| crystal | space group | system | functional | result |
|---|---|---|---|---|
| LiNiPd2 | Cmmm | transition: Curie | PBE linear response, Monte Carlo | TC (linear response) 160 K |
| cesium potassium nickel fluoride Cs2KNiF6 | Fm-3m | - | r2SCAN+U | maximum on-site magnetic moment 2.24 Bohr magnetons; μ0M 0.19 T |
| lithium cobalt ruthenium oxide Li3Co2RuO6 | C2/m | - | r2SCAN+U | mass density 5.03 g cm⁻³; E_compound − E_competing phases 2 meV atom⁻¹ |
| LaHTe | P-6m2 | - | DFT-r2SCAN | mass density 6.41 g cm⁻³; E_compound − E_competing phases -101 meV atom⁻¹; atomisation energy per atom 4.33 eV atom⁻¹ |